Within LAK on r²SCAN geometries, a Ga atom (with a share of the trapped electrons; neighbours O at 1.87, 1.88 and 1.98 Å; nearest metal Ga at 2.53 Å; 1.46 Å from the defect) at an O vacancy (charge 0; the missing O was bonded to 2 Ga and 1 Zn; nearest metals Ga at 1.4 Å, Ga at 1.5 Å, Zn at 2.8 Å, In at 2.9 Å and In at 3.4 Å) in amorphous-phase InGaZnO4 (remark: such values missed their lab check; a learned potential made the glass; includes a lasting rearrangement of the glass) is found to have a nuclear quadrupole coupling constant C_Q of ⁷¹Ga of 15.7 MHz and an electric field gradient asymmetry parameter of 0.85.